Calculated properties

Cu2SiTe3 [Cc] / hybrid DFT (HSE06) / calculated density: 5.675 g/cc / average nearest-neighbor distance: 2.536 angstrom / lattice parameter a: 7.245 angstrom / lattice parameter b: 12.68 angstrom / c lattice constant: 7.233 angstrom / ∠(a, c) of the conventional cell: 108.6 degrees [experimental value: Cu2SiTe3 (cubic): density = 5.47 g/cm³ (possibly tetragonal)]
ordered Ge₀.₇₅Si₀.₂₅ [No. 11], (100) surface plane, 13.7 Å film, hydrogen-capped / hybrid DFT (HSE06) / ionization potential: 4.66 eV
Ti₂Si₃C₅ [No. 119], B substitutional on C (next to 2 Si and 2 Ti), 1 in 25 / r2SCAN+D3(BJ)-ATM / total spin moment ms of the cell: 1 Bohr magnetons / largest local magnetic moment (spin contribution): 0.296 Bohr magnetons
Sr₂Au₄Al₃Ge [No. 115], Si substitutional on Ge, 1 in 4 / DFT-PBEsol / density of states N(E) averaged over approximately EF ± 0.4 eV: 0.413 states/eV per atom
Ba₂IrNiZn₆ [No. 166] / DFT (r2SCAN) / lattice parameter a: 6.658 angstrom / c lattice constant: 16.79 angstrom / calculated density: 7.094 g/cc / average nearest-neighbor distance: 2.566 angstrom / shortest interatomic contact: 2.354 angstrom
FePt2Zn [P4/mmm], (110) surface, 5.9 Å film / rVV10+SOC / workfunction: 5.15 eV
CuAl2-type FeGe₂, Co substitutional on Fe, 1 in 8 / DFT (r2SCAN) / ΔE_sub: -0.02 eV
Sc₄RhGa₃ [No. 123], (110) surface plane, 9.3 Å film / r2SCAN+SOC / density of states N(E) averaged over approximately EF ± 0.2 eV: 0.672 states/eV per atom
CoAuSn₄, thin (10-10)-oriented layer, about 8 Å thick ({211} on the underlying cubic axes), with Bi for the outermost Sn / HSE12s (remark: doubtful: a label or description may not fit the structure that was computed) / workfunction: 4.37 eV
Fe4Ge [I4/m], (110) surface, 4.4 Å film / hybrid DFT (HSE06) / calculated electronic band gap: 0.00 eV
La₂O [No. 123], (110) surface plane, 12.8 Å film / DFT (r2SCAN) / workfunction: 2.41 eV
CoIrF₆ [No. 148], neutral antisite Co on the Ir sublattice, 32-atom cell / DFT (r2SCAN) / density of states N(E) averaged over approximately EF ± 0.4 eV: 0.439 states/eV per atom / spin polarization around the Fermi energy: -79.78 % / total spin moment ms of the cell: 20 Bohr magnetons / largest local magnetic moment (spin contribution): 3.029 Bohr magnetons
Hf2TaS5Te [P3m1], Ga substituting for Hf (6-fold site), 1 in 8 / rVV10 / density of states N(E) averaged over approximately EF ± 0.4 eV: 0.388 states/eV per atom
ScZrCu₁₀ [No. 47], neutral Cu monovacancy (site 1 of 5), 24-atom cell, from the pure elements / hybrid DFT (HSE06) (remark: doubtful: it includes the strain energy of another functional's geometry) / defect formation energy: 0.78 eV
CoGeTe [Pbca], (001) surface, 11.0 Å film / hybrid DFT (HSE06) / conduction band minimum below the vacuum level: 4.46 eV
WRu₂Pt [No. 63] / MACE-MPA-0 (machine-learned potential) / formation energy per atom: -0.19 eV per atom